mono-F-terminated Si(100)-(2×1) (one F bonded to each dimer atom), etch step (*Si)SiF3 → *SiF + SiF2(g) (SiF2 leaving; once the site has reacted with 2 F2; Ge in place of one of the site's Si neighbours), surface unit cell of 1.18 nm² by r2SCAN+rVV10 -> ZPE correction to the activation energy -0.05 eV, ΔZPE for the step to the separated products -0.09 eV
Si0.5Ge0.5(100)-(2×1), with one Cl on each dimer atom, etch step (*Si)GeCl3 + HCl(g) → *SiH + GeCl4(g) (HCl breaking the last Ge-Si back bond; once the site has reacted with 2 Cl2), reactant-state bonds at one Ge centre: r(Ge–Cl) = 2.17/2.17/2.17 Å, r(Ge–Si) = 2.52 Å, cell area = 1.22 nm² by r2SCAN+rVV10 (remark: includes the strain of a crowded layer; one random arrangement of the alloy; the saddle covers only a later part of the step) -> ZPE correction to the activation energy from the adsorbed state -0.06 eV, zero-point energy correction to the transition-state energy, relative to the separated reactants -0.03 eV
α-cristobalite SiO2(101) with an F coverage of 4.9 nm⁻², ligand transfer F* + Hacac → acac* + HF, which hands acac to a top Si atom (originally bonded to 3 O and 1 F), surface unit cell of 1.63 nm² by r2SCAN+rVV10 -> ZPE correction to the activation energy from the adsorbed state -0.07 eV, zero-point energy correction to the transition-state energy, relative to the separated reactants -0.03 eV, ZPE correction to the adsorption energy before reaction 0.04 eV
(0001) face of beta-Si3N4 bearing 6.0 fluorine atoms and 6.0 NH groups per square nanometer, etch step (*N)2(*NH)SiF + HCl(g) → (*N)2SiClF···*NH2 (HCl adding across the Si-N back bond (to *NH)), 1.50 nm² supercell by r2SCAN+rVV10 -> zero-point energy correction to the barrier relative to the adsorbed reactant 0.08 eV, ZPE correction to the transition-state energy relative to the separated reactants 0.12 eV, zero-point energy correction to the adsorption energy prior to reaction 0.03 eV, ZPE correction to the reaction energy (separated reactants → product) 0.19 eV
otherwise hydrogen-covered 4H-SiC(11-20), reaction H2(g) + Cl* → H* + HCl(g) (exchange with a surface group; the two bonds swap partners) at a surface Si atom, neighbouring C site occupied by H, cell area 1.07 nm² by r2SCAN+rVV10 -> ZPE correction to the activation barrier, relative to the adsorbed state 0.07 eV, zero-point energy correction to the transition-state energy relative to the separated reactants 0.12 eV, ZPE correction to the adsorption energy of the unreacted adsorbed state 0.05 eV, ΔE_ZPE of the overall reaction, from separated reactants to separated products 0.09 eV
chlorinated α-Al2O3(0001), with 5.1 terminal Cl and 5.1 bridging OH per nm², etch step *AlCl + *OH + HCl(g) → *AlCl-Cl + H2O(g) (HCl turning OH into H2O), 1.37 nm² cell by r2SCAN+rVV10 -> ZPE correction to the activation energy from the adsorbed state -0.02 eV, zero-point energy correction to the transition-state energy, relative to the separated reactants 0.01 eV, ZPE correction to the adsorption energy before reaction 0.04 eV, zero-point contribution to the reaction energy with reactants and products both at infinite separation 0.02 eV
Ge(100)-(2×1), with one OH and one H on each dimer, and every OH on the same side of the row, reaction O-H* + ZrCl4 → O-ZrCl3* + HCl (first ligand exchange), 1.28 nm² cell by r2SCAN+rVV10 -> ZPE correction to the activation barrier, relative to the adsorbed state -0.12 eV, zero-point energy correction to the transition-state energy relative to the separated reactants -0.07 eV, ZPE correction to the adsorption energy of the unreacted adsorbed state 0.05 eV, ΔE_ZPE of the overall reaction, from separated reactants to separated products -0.08 eV